DFT results

Compound; Symmetry; Method; Remark; Energy relative to the composition-weighted average of Hf2ZrN3 and Hf2ZrC3 in their P2/m forms [meV per atom]
monoclinic Hf2ZrCN2; Pm, #6; PW91; doubtful: it includes the strain energy of another functional's geometry; -38.55